Simulation summary

Formula & Space group & Case & Method & Remark & O 1s BE shift referenced to the same crystallographic site in the pristine host [eV] & O 1s core-level binding energy shift relative to the average over O sites in the perfect crystal [eV] \\
\hline
InGaZnO₄ (IGZO) & P2/m, #10 & Al-H pair (Al_Ga–Hᵢ), Ga and Zn ordered in rows, charge +1, atom: O with 1 H at 0.97 Å, 1 Al at 1.86 Å and 2 Zn at 2.11 to 2.12 Å, 1.0 Å from the defect & PBEsol ΔSCF on r2SCAN geometries & such values missed their lab check & 2.14 & 2.24 \\